Calculated properties

PBE gives neutral selenium on the sulfur site (SeS) in ordered PbS$_{0.5}$Se$_{0.5}$ (P3m1, #156) (36-site supercell, all Δμ = 0 relative to the elemental phases) (remark: doubtful: it includes the strain energy of another functional's geometry) a formation energy of 0.2 eV. LDA predicts that a neutral tin vacancy (VSn) in Ge2 N4 Sn1 (P2$_{1}$/m, #11) (28-site supercell, all Δμ = 0 relative to the elemental phases) (remark: doubtful: it includes the strain energy of another functional's geometry) has a formation energy of 8.8 eV. PET-OMat-S (machine-learned potential) gives neutral arsenic on the boron site (AsB) in As1 B1 Ga1 P1 (P3m1, #156) (36-site supercell, all Δμ = 0 relative to the elemental phases) a formation energy of 0.6 eV. SevenNet-l3i5 (machine-learned potential) gives a neutral Te-on-Au antisite in AuGaGeTe4 (I-4) (35-atom cell, from the pure elements) a formation energy of 1.1 eV. PBEsol predicts that a neutral lead vacancy (VPb) (site 3 of 3) in O9 Pb3 Sn1 Ti2 (Pm, #6) (30-site supercell, all Δμ = 0 relative to the elemental phases) (remark: doubtful: it includes the strain energy of another functional's geometry) has a formation energy of 4.0 eV. PBEsol predicts that a neutral Ga vacancy in CuPt-ordered AlGaAs2 (R3m) (28-atom cell, from the pure elements) (remark: doubtful: it includes the strain energy of another functional's geometry) has a formation energy of 3.5 eV. r2SCAN+D3(BJ) predicts that a neutral tungsten vacancy (VW) in N1 W1 (P3m1, #156) (36-atom supercell, N-rich conditions) has a formation energy of 1.7 eV. r2SCAN gives neutral tin on the silicon site (SnSi) (next to 4 Si) in ordered Sn$_{0.125}$Si$_{0.875}$ (P$\bar{4}$3m, #215) (32-atom supercell, Sn-rich conditions) a formation energy of 0.5 eV. LDA gives neutral tin on the silicon site (SnSi) (site 1 of 3) in ordered Sn$_{0.25}$Si$_{0.75}$C (P3m1, #156) (32-site supercell, all Δμ = 0 relative to the elemental phases) (remark: doubtful: it includes the strain energy of another functional's geometry) a formation energy of 2.2 eV. PBE+D3 predicts that neutral sulfur on the selenium site (SSe) (site 2 of 3) in ordered InSe$_{0.5}$S$_{0.5}$ (Cm, #8) (36-site supercell, all Δμ = 0 relative to the elemental phases) (remark: doubtful: it includes the strain energy of another functional's geometry) has a formation energy of -0.2 eV. MACE-MPA-0 (machine-learned potential) predicts that a neutral Al vacancy in wurtzite AlAs (P63mc) (36-atom cell, As-rich) has a formation energy of 2.6 eV. LDA gives a neutral interstitial oxygen atom (O$_{\mathrm{i}}$) in ordered HfSe$_{1.5}$Te$_{0.5}$ (P2$_{1}$/m, #11) (24-site supercell, all Δμ = 0 relative to the elemental phases) (remark: doubtful: it includes the strain energy of another functional's geometry) a formation energy of -2.7 eV. MACE-MPA-0 (machine-learned potential) gives neutral germanium on the zirconium site (GeZr) in Ge1 O4 Zr1 (I4$_{1}$/a, #88) (24-site supercell, all Δμ = 0 relative to the elemental phases) a formation energy of 7.7 eV. PET-OMat-S (machine-learned potential) predicts that a neutral antimony vacancy (VSb) (site 1 of 4) in Al6 Ga1 Sb7 (I$\bar{4}$m2, #119) (28-site supercell, all Δμ = 0 relative to the elemental phases) has a formation energy of 2.6 eV. PBE gives a neutral molybdenum vacancy (VMo) in Mo2 Si6 Ti1 (C222, #21) (36-site supercell, all Δμ = 0 relative to the elemental phases) a formation energy of 3.3 eV. MACE-MPA-0+D3(BJ) (machine-learned potential) gives a neutral interstitial hydrogen atom (H$_{\mathrm{i}}$) in ordered Mg$_{0.25}$Zn$_{0.75}$O (P3m1, #156) (32-site supercell, all Δμ = 0 relative to the elemental phases) a formation energy of 0.9 eV.